At the MS-B86bl level, Al3Cu (11-20) in No. 166 (5.6 Å film) shows an electron work function of 4.15 eV.
According to DFT-PBEsol, GaSiZr4 (101) in No. 124 (8.3 Å film) has an electron work function of 3.56 eV.
According to DFT-PBEsol, As2HfMg (10-10) in No. 166 (6.6 Å film) has an electron work function of 4.76 eV.
At the DFT (r2SCAN) level, Co2MoSi3 (11-20) in No. 160 (3.8 Å film) shows an electron work function of 4.74 eV.
At the hybrid DFT (HSE06) level, the (100) surface of HfCuSi2 in P4/nmm (9.1 Å film) shows an electron work function of 4.50 eV.
According to DFT-PBEsol, AlBMn (010) in No. 12 (7.3 Å film) has an electron work function of 4.55 eV.
At the WC level, ordered MgZr0.5Ti0.5 (110) in No. 99 (8.4 Å film) shows an electron work function of 3.58 eV.
At the r2SCAN+rVV10 level, FeRhTi4 (110) in No. 123 (8.5 Å film) shows an electron work function of 4.30 eV.
At the HISS level, BHf (001) in No. 63 (9.6 Å film) shows an electron work function of 3.22 eV.
At the hybrid DFT (HSE06) level, Mn2NPY (100) in No. 63 (5.4 Å film) shows an electron work function of 3.48 eV.
According to DFT (LDA), the (100) surface of PtPd4Cu4 in I4/mmm (8.0 Å film) has an electron work function of 5.01 eV.
At the DFT (r2SCAN) level, CrGa3Ti4 (100) in No. 139 (4.3 Å film) shows an electron work function of 4.22 eV.
At the DFT (r2SCAN) level, beta-CNb2 (10-10) (10.9 Å film) shows an electron work function of 3.52 eV.
At the hybrid DFT (HSE06) level, AsMnRu2 (110) in No. 225 (8.4 Å film) shows an electron work function of 4.48 eV.
At the DFT-PBEsol level, NiPd5 (101) in No. 123 (7.9 Å film) shows an electron work function of 4.94 eV.
At the MVS level, NiRu2Y3 (110) in No. 123 (9.5 Å film) shows an electron work function of 3.57 eV.
According to DFT (r2SCAN), a film with its surfaces parallel to the (001) planes of Mo2Nb2Zr (about 9 Å thick (on the ordered crystal's own axes), with Ta for the outermost Mo) has an electron work function of 4.69 eV.
According to DFT-PBEsol, the (010) surface of In4AsSb3 in C2/m (8.3 Å film) has an electron work function of 4.63 eV.
At the DFT-PBEsol level, the (11-20) surface of U2SbN2 in P-3m1 (7.6 Å film) shows an electron work function of 3.34 eV.
At the DFT-PBEsol level, Ge2LaNi4 (101) in No. 140 (13.1 Å film) shows an electron work function of 3.79 eV.
At the DFT-PBEsol level, rutile-type O2W (101) (7.1 Å film) shows an electron work function of 3.78 eV. As measured, O2W (P21/c) has a work function of 4.95 eV.
At the r2SCAN+SOC level, ordered Ta0.5Nb0.5N (10-10) in No. 189 (10.3 Å film) shows an electron work function of 4.37 eV.
According to DFT (r2SCAN), AlCuNiZr (11-20) in No. 187 (4.1 Å film) has an electron work function of 4.33 eV.
At the r2SCAN+SOC level, GaGePt2Y (100) in No. 129 (8.3 Å film) shows an electron work function of 4.25 eV.